Calculated properties

| compound | space group | system | theory | remark | ⁹¹Zr anisotropic hyperfine coupling constant b (A∥ = a + 2b) [MHz] |
|---|---|---|---|---|---|
| monoclinic ZrO2 | P21/c | Mg on Zr's site next to a vacancy of O, charge +1, spin 1/2, on the O site with 3 Zr at a mean 2.09 Å, about C1 symmetry, nucleus: Zr with 7 O at 2.04 to 2.28 Å, 4.64 Å from the atom with the most spin | r2SCAN on HSE06 geometries | this charge is never the stable one; the isotropic part lacks core polarization; in a test radical the isotropic part was over 25% off the all-electron value | -1.26 |
| ordered Hf0.5Zr0.5O2 | Pc | titanium-on-hafnium substitution neighboring a scandium-on-hafnium substitution, polar orthorhombic phase, Hf and Zr in alternate (001) planes, charge 0, spin 1/2, about C1 symmetry, nucleus: Zr with 7 O at 2.02 to 2.29 Å, 2.28 Å from the atom with the most spin | PBEsol on HSE06 geometries | hardly checked against measurements for such a metal; a lower, rearranged state exists; the isotropic part lacks core polarization | -0.57 |
| baddeleyite-type hafnium dioxide | - | zirconium-on-hafnium substitution neighboring a carbon-on-oxygen substitution, charge +1, spin 1/2, on the O site with 3 Hf at a mean 2.08 Å, about C1 symmetry, nucleus: Zr with 6 O at 2.08 to 2.22 Å and 1 C at 2.14 Å, part of the defect, 2.14 Å from the atom with the most spin | HSE06 | the isotropic part lacks core polarization | -2.27 |
| zircon (ZrSiO4) | - | nitrogen-on-oxygen substitution, charge +2, spin 1/2, about C1 symmetry, nucleus: Zr with 8 O at 2.04 to 2.53 Å, 3.43 Å from the atom with the most spin | DD-PBE0 on HSE06 geometries | a lower, rearranged state exists; the isotropic part lacks core polarization | -1.13 |